Computed values

rev-vdW-DF2 predicts that Ag replacing Lu in fergusonite TaLuO₄ (C2/c, No. 15) (x_Ag = 25%) has a computed widest gap near the Fermi level of 2.979 eV and a computed gap between filled and empty levels of 0.371 eV.
r²SCAN50 predicts that Ta substituting for K in rhombohedral KNbO3 (R3m) (1 in 7) (remark: doubtful: the moment doesn't fit the electron count, so bands are partly filled on this k-mesh) has a computed widest gap near the Fermi level of 1.983 eV, a computed gap between filled and empty levels of 0.000 eV, a net spin moment of the cell of 1.5 μB and a largest spin moment on one atom of 0.447 μB.
PBEsol0 predicts that Sb₂Se₂Te (R3̄m, No. 166) has a computed widest gap near the Fermi level of 1.329 eV and a computed gap between filled and empty levels of 1.329 eV.
GW (G0W0 from r²SCAN) predicts that a neutral Te-site vacancy (site 2 of 2) in In₂Li₂STe₃ (C2, No. 5) (32-atom supercell) has a computed widest gap near the Fermi level of 2.137 eV and a computed gap between filled and empty levels of 2.137 eV.
When Si0.7Ge0.3 (alloy, amorphous) is measured, the optical gap is 1.55 eV (film, hydrogenated (a-Si1-xGex:H), glow discharge). GFN1-xTB (tight binding) gives Ge₃Si₇ (I4̄m2, No. 119) a computed widest gap near the Fermi level of 0.377 eV and a computed gap between filled and empty levels of 0.377 eV.
Measurements on InGaO3 (β-Ga2O3 type, C2/m) find a band gap of 3.3 eV (approximate). GW (G0W0 from HSE06) gives hexagonal InGaO3 (P63/mmc) a computed widest gap near the Fermi level of 3.905 eV and a computed gap between filled and empty levels of 3.905 eV.
DFT-HSE06 predicts that a neutral Li-site vacancy in AgSr₂LiO₄ (P4/mmm, No. 123) (32-atom supercell) has a computed widest gap near the Fermi level of 1.939 eV, a computed gap between filled and empty levels of 0.114 eV, a net spin moment of the cell of 1 μB and a largest spin moment on one atom of 0.150 μB.
GW (G0W0 from r²SCAN) predicts that H₂InAsO₅ (P1̄, No. 2) has a computed widest gap near the Fermi level of 4.981 eV and a computed gap between filled and empty levels of 4.981 eV.